Calculated properties

[r2SCAN ΔSCF] 2H-tungsten diselenide (P6_3/mmc), vacancy-nitrogen pair (V(Se)–N(Se)), 2H polytype, at the measured lattice, charge -1, atom: W with 1 N at 1.99 Å and 4 Se at 2.52 to 2.54 Å, 2.0 Å from the defect (remark: such values missed their lab check, which had only other elements; the ground state's spin is unsure): W 4f XPS chemical shift relative to the defect-free host = -0.27 eV, initial-state contribution to the W 4f core-level shift relative to the perfect crystal = -0.28 eV, ΔE_B(W 4f) due to final-state effects (vs. the pristine host) = 0.01 eV
[one-shot HSE06 on r2SCAN+rVV10 orbitals and geometries] Pca2_1 Hf0.5Zr0.5O2 (101) slab in vacuum (8 cation layers), polar axis c, Hf and Zr in alternate planes, at +3% biaxial strain, with 1 × (OH⁻ added on the positive face and H⁺ added on the negative face) per 39 Å² cell (remark: not checked against measurements; sensitive to the arrangement of H; the k-mesh can miss a band edge): ionization energy at the positive polar face = 7.76 eV, ionization energy of the negative polar surface = 6.10 eV, depth of the conduction band minimum below the vacuum level of the positive polar face = 3.00 eV, depth of the conduction band minimum below the vacuum level of the negative polar face = 1.34 eV, calculated energy band gap (counting any surface states) = 4.8 eV
[r2SCAN] a-InGaZnO4 model prepared by cooling at 3 K/ps, In atom (neighbours O at 2.04, 2.11, 2.13, 2.15 and 2.18 Å; nearest metal Zn at 2.91 Å; 3.06 Å from the defect) at interstitial H (charge 0; as H on metal; nearest metals Zn at 1.7 Å, Zn at 1.7 Å, Ga at 2.8 Å, In at 3.1 Å and In at 3.2 Å) (remark: a learned potential made the glass; the structure isn't a minimum in HSE06; this form is never the stable one in HSE06): s-like net spin within the atom's PAW radius = -0.002 electrons, p-orbital spin population in the atom's PAW sphere = -0.002 electrons, spin-up minus spin-down d occupation in the atom's PAW sphere = 0.000 electrons
[HSE06-D3(BJ)//r2SCAN+rVV10] otherwise hydrogen-terminated Si(110) surface, reaction SiH4(g) → SiH3* + H* (dissociative adsorption) at two bonded surface atoms (bare Ge and bare Ge), 1.25 nm² cell (remark: r2SCAN+rVV10 missed its lab check on barriers): activation energy with respect to the adsorbed reactant = 0.74 eV, E_TS − E(separated reactants) = 0.31 eV, activation energy for the back reaction = 2.16 eV, overall reaction barrier, maximum energy rise from any state to a subsequent state = 0.74 eV
[HSE06 on r2SCAN geometries] amorphous In-Ga-Zn oxide (In:Ga:Zn = 4:1:1), O atom (bonded to 2 In, 1 Ga and 1 Zn; 2.55 Å from the defect) at an O vacancy holding two H (charge 0; as two H on metals; the missing O was bonded to 3 In and 1 Ga; nearest metals In at 2.2 Å, In at 2.2 Å, In at 2.2 Å, Ga at 2.3 Å and In at 3.1 Å) (remark: such values missed their lab check; a learned potential made the glass): oxygen-17 quadrupolar coupling C_Q = 4.58 MHz
[RPBE on PBEsol geometries] copper (Fm-3m), Au on Cu's site at the 1/2⟨110⟩ edge dislocation, Burgers vector 1/2⟨110⟩, line along ⟨112⟩, glide plane (111), one defect per 8.7 Å of line (remark: the same calculation in r2SCAN missed its lab check): binding energy to the dislocation (positive = attractive) = 0.21 eV
[RPBE on r2SCAN+rVV10 geometries] Ru single atom on pristine InSe monolayer, free-standing (remark: not checked against measurements; may not be converged): out-of-plane migration barrier through the layer, starting at the deepest site = 2.69 eV
[r2SCAN] monoclinic hafnium oxide (P2_1/c), oxygen-oxygen pair (O(i)–O(i)), charge +2, C1 symmetry, atom: the defect's O with the shorter distance to its nearest O, with 2 O and 2 Hf as neighbours: on-site force constant along the stiffest axis (all other atoms fixed) = 22.9 eV/Å², self-force constant along the middle principal axis with the rest of the lattice frozen = 15.0 eV/Å², on-site IFC (softest axis, other atoms fixed) = 7.67 eV/Å²
[LAK on r2SCAN geometries] a-In–Ga–Zn–O with cation ratio In:Ga:Zn = 3:1:2, O atom (bonded to 2 In and 2 Zn; 3.37 Å from the defect) at interstitial H (charge -1; as a hydroxyl; nearest metals Zn at 2.4 Å, Zn at 2.4 Å, Zn at 2.6 Å, In at 2.6 Å and In at 2.7 Å) (remark: such values missed their lab check; a learned potential made the glass; it may ionize in a larger cell; metals trap two of the electrons, and in HSE06 such forms are almost never as stable as charge +1): oxygen-17 quadrupolar coupling C_Q = 2.98 MHz
[r2SCAN+rVV10] 1T-HfSe2 monolayer, free-standing, with adjacent upper-face and lower-face Se vacancies at minimum separation and one Ag atom, where it lands: QTAIM charge of Ag = -0.48 e, nearest-neighbor Ag–Hf distance = 2.87 angstrom
[HSE06-D3(BJ)//r2SCAN+rVV10] amorphous Si3N4 with 4.3 NH2 and 4.3 NH per nm², carrying the product of Ru(tmm)(CO)3 → Ru(tmm)(CO)2* + CO, reaction Ru(tmm)(CO)2* + H2 → Ru(tmm)(CO)2(H2) (which leaves the surface), 1.16 nm² cell (remark: not checked against measurements; a higher saddle may lie on the way; its edge-sharing tetrahedra may be unusually reactive; one patch of a glass that a learned potential made; the slab has a lower form): energy barrier with respect to the adsorbed state = 1.06 eV, energy of the transition state with respect to the separated reactants = 0.95 eV
[r2SCAN+rVV10] GaN (wurtzite), Sb content 4.17% of cation sites, stress-free, one quasi-random Ga46Sb2N48 cell, single domain (remark: functionals disagree widely): e33^clamped-ion = -0.92 C/m², ion-relaxation contribution to e33 = 1.21 C/m²
[RPBE//rev-vdW-DF2] elementary step *CH3Cl → *CH3 + *Cl on the Si/Ti-terminated (131) facet of TiSi2 (C54 structure, a < b < c): E_TS − E_IS, with the adsorbed reactant as initial state = 0.55 eV, apparent activation barrier, referenced to the gas-phase reactant = 0.19 eV
[HSE06] N on O's site in amorphous Ga-Zn oxide (Ga:Zn = 5:1), at an O site originally bonded to Ga at 1.83 Å, Ga at 1.86 Å, Ga at 1.93 Å (remark: a learned potential made the glass; not checked against measurements, and a related check on crystals missed; the RPA puts such levels lower in energy; one site in one model; includes a lasting rearrangement of the glass): transition level ε(1+/1-) measured down from the CBM = 1.50 eV
[r2SCAN] O at the Mo(110)/α-Al2O3(0001) coincidence interface with Al-terminated α-Al2O3, most stable interstitial site, one solute atom per 0.77 nm², matched at 11:4 surface cells, rotated by 7.1°, Al2O3 strained by 2.4% and -3.9% (remark: not checked against measurements; an idealized interface, with no sites tried inside the Al2O3; the cell's two interfaces act on each other across the thin layer): solute trapping energy relative to an interstitial site in bulk Mo, negative if trapped = -4.06 eV
[ωB97M-V//ωB97X-D3(BJ)] gaseous RuS2, name: ruthenium disulfide (remark: a ground state's spin is unsure): S 3p AO contribution to the ionized MO (vertical ionization) = 49 %, Ru 4d AO contribution to the ionized MO (vertical ionization) = 36 %, Ru 5s AO contribution to the ionized MO (vertical ionization) = 12 %, root-mean-square radius of the orbital emptied on vertical ionisation = 1.9 angstrom
[DLPNO-CCSD(T)/CBS//B3LYP-D4 plus ωB97M-V/SMD solvation] aqueous cleavage of the Si-As bond of SiH2(OH)-AsH2 (a cluster model of arsenic-doped silicon) by OH⁻, 3 further explicit waters, etchant at 1 mol/L, associative path (remark: this method missed its lab check; in ωB97M-V/SMD it lies below a neighboring minimum, so is no barrier from that side): G(TS2) − G(separated reactants) for the Si–As bond-breaking step at 25 °C = -4.4 kJ/mol
[transition-state theory on optB88-vdW//r2SCAN+rVV10] non-crystalline Ta2O5 with 4.7 surface OH groups per square nanometer, reaction [C4H9O3P]H* + Hf(NMe2)4 → [C4H9O3P]Hf(NMe2)3* + HNMe2 (Hf(NMe2)4 = tetrakis(dimethylamido)hafnium) at a full inhibitor layer of butylphosphonic acid (bound by BuPO3H2 + OH* → PC4H10O3* + H2O; 4.7 per nm²), less one molecule per cell,, 1.27 nm² cell, gas at 10 Pa (remark: not checked against measurements; one patch of a glass that a learned potential made; the reference layer relaxed to a lower form; the slab has a lower form; with estimated vibrations): lg(r_net / s⁻¹) per site, competing pathways excluded, T = 150 °C = 4.1, lg(r_net / s⁻¹) per site, competing pathways excluded, T = 250 °C = 4.1, lg(r_net / s⁻¹) per site, competing pathways excluded, T = 350 °C = 4.0
[r2SCAN-D4//ωB97X-D3(BJ)] gas-phase dissociative ionization e⁻ + HfCp(NH2)3 → HfCp(NH2)2 + NH2⁺ + 2 e⁻ (remark: not checked against measurements): 0 K thermochemical threshold energy = 15.27 eV
[DD-RSH-CAM] GeSi3 (P-4m2), calcium on the silicon site (Ca(Si)), an ordered alloy, on the 2g site with 2 Si + 2 Ge neighbours at a mean 2.38 Å (remark: this charge state isn't settled): nearest-neighbour Ca–Si distance, charge state -2 = 2.81 angstrom, Ca dopant offset from the lattice site at q = -2 = 1.01 angstrom
[r2SCAN] amorphous In-Ga-Zn oxide (In:Ga:Zn = 2:2:1), Ga atom (bonded to 6 O; to 5 O without the defect; 3.65 Å from the defect) at interstitial H (charge -1; as H on metal; nearest metals Ga at 1.8 Å, In at 2.0 Å, In at 2.7 Å, In at 3.0 Å and Ga at 3.0 Å) (remark: not checked against measurements; a learned potential made the glass; usually not the lowest form at this charge; without the cell's charged background, about 0.2 eV higher per unit of positive charge; with the core hole its sign may differ): Ga 1s BE shift (initial state only) vs. mean Ga BE of the defect-free film = -0.32 eV, change in the atom's initial-state Ga 1s binding energy on introducing the defect = -0.34 eV
[optB88-vdW//r2SCAN+rVV10] hydroxylated monoclinic ZrO2(-111), with 4.5 bridging OH per nm², reaction O-H* + MoO2Cl2 → O-MoO2Cl* + HCl, 1.33 nm² cell (remark: r2SCAN+rVV10 missed its lab check on barriers; a higher saddle may lie on the way; the saddle covers only part of the step): energy of the transition state with respect to the separated reactants = -1.86 eV
[rev-vdW-DF2] substitutional Ti at the Si site 4.9 Å below the Ni/Si-terminated NiSi(111) surface, axes b < a < c (remark: this method missed its lab check on pure metals): E_f(Ti_Si) with respect to solid Ti and Si = 0.54 eV
[scalar-relativistic MP2] isolated neutral Te–W diatomic system, lowest electronic state found, classical scattering by the repulsive part of the potential, by centre-of-mass energy (remark: not checked against measurements; less sure, as one determinant describes the pair poorly): momentum transfer cross-section σ_mt at a collision energy of 100 eV = 5.71 Å²